DFT results

the reaction Mo((CH3)3CN)2* → Mo((CH3)3CN)* + (CH3)3CN* on Mo/Si-terminated tetragonal MoSi2(110) was studied in harmonic transition-state theory on RPBE//rev-vdW-DF2, where its log10 of the rate constant of the forward reaction in s⁻¹ at 200 °C equals -3.9, its log10 of the rate constant of the forward reaction in s⁻¹ at 300 °C equals -0.9, its log10 of the rate constant of the forward reaction in s⁻¹ at 400 °C equals 1.1 and its log10 of the reverse rate constant in s⁻¹ at 300 °C, per site at unit coverages equals 3.8.
a short-circuited capacitor of tetragonal P4mm KNbO3(001) with Rh-terminated RhAl(001) electrodes (16 cation planes thick, ending in NbO2 below and KO above, CsCl-type RhAl strained to fit the film, abrupt single-domain model, polarized toward the top interface, reached by spontaneous reversal from the opposite polarity, at the interface that the polarization points away from) was studied in r2SCAN+rVV10 (remark: not checked against measurements; the electrode is strained by up to 5.6%), where its out-of-plane separation Δz between the film's outermost cations and the electrode's terminating plane equals 2.18 Å, its electrode rumpling (first atomic layer) equals 0.00 Å, its Q_Bader/A of the electrode's nearer half equals 0.53 e/nm², its mean Bader charge on the outermost oxygen atoms of the film equals -1.17 e and its signed distance from the film's outermost cation plane to its outermost oxygen atom (outward positive) equals 0.07 Å.
The reaction Si-O + HCl → Si-Cl + H-O of one molecule with one Si-O bond in Si28B6P4O75 glass (a borophosphosilicate with Si, B and P in the atomic proportions 14:3:2) (minimum from a search over such bonds) was studied in r2SCAN+rVV10 (remark: barely checked against measurements; the glass is a bond-switching model; probably about 0.2 eV too low, to judge by coupled cluster on molecules; a higher saddle may lie on the way), where its energy of the transition state with respect to the separated reactants (free molecule and glass) equals 0.74 eV.
Within r2SCAN, an H atom (neighbours Zn at 1.74 Å (which has 4 O), In at 1.94 Å (4 O); nearest O at 2.72 and 2.81 Å) at an O vacancy holding one H (charge 0; as H on metal; the missing O was bonded to 2 In, 1 Ga and 1 Zn; nearest metals Zn at 1.9 Å, Ga at 2.0 Å, In at 2.5 Å, In at 3.0 Å and In at 3.6 Å) in amorphous InGaZnO_x (In/Ga/Zn molar ratio 3/2/1) (remark: not checked against measurements; a learned potential made the glass; it may ionize in a larger cell; this form is never the stable one in HSE06) is found to have a ¹H a_iso of 94 MHz, a ¹H HFCC (smallest-magnitude principal component) of 89.0 MHz, a principal value of A(¹H) with the second-largest magnitude of 90.0 MHz and a ¹H A-tensor principal value (largest by absolute value) of 102 MHz.
Within PBEsol on HSE06 geometries, the complex formed by Si-site vanadium and C-site P in 4H-SiC (4H polytype, charge 0, spin 1, on the quasi-cubic site of C and the quasi-cubic site of Si, about C3v symmetry, nucleus: V with 4 C at 1.99 to 2.47 Å and 1 P at 2.28 Å, part of the defect and with the most spin) is found to have a spin density integrated over the atom's Voronoi cell of 1.521 electrons.
Within r2SCAN+rVV10 on rescaled rev-vdW-DF2 geometries, F absorbed interstitially just under the Si-terminated PtSi(011) surface (cell axes ordered b < a < c, 5.1 atoms/nm² of F (4 per cell), weakest-bound adatom at its most stable site with depth 2.37–4.73 Å, remaining adatoms on the surface) (remark: the same calculation in rev-vdW-DF2 missed its lab check on pure metals) is found to have a ΔE vs. F(ads) of 4.05 eV.
Ga-site Be in rhombohedral GaInZnO4 (space group R3m, no. 160) (ordered cell, q = +1, no phonon-electron scattering, n_def = 1e20 cm⁻³, isotropic average) was studied in r2SCAN + T-matrix and Boltzmann transport (remark: this method missed its lab check on dopants that give free carriers; the real, disordered material conducts heat much less well), where its κL (300 K, defect mass perturbation only) equals 23.2 W m-1 K-1.
the reaction Hf(CH3O)(MeCp)2(CH3)(g) + 1/2 Si2Cl6(g) → HfSi(s) + 2 cyclo[C(CH2)CHCHCHCH](g) + CO(g) + 1/2 H2(g) + CH4(g) + 3 HCl(g) was studied in optB88-vdW//rev-vdW-DF2 (remark: this method missed its lab check, putting depositions too far uphill), where its reaction energy (electronic) equals 7.96 eV, its Gibbs free energy of reaction at 200 °C and 1 bar partial pressure of each gas equals 3.29 eV, its Gibbs free energy of reaction at 300 °C and 1 bar partial pressure of each gas equals 2.45 eV and its Gibbs free energy of reaction at 400 °C and 1 bar partial pressure of each gas equals 1.62 eV.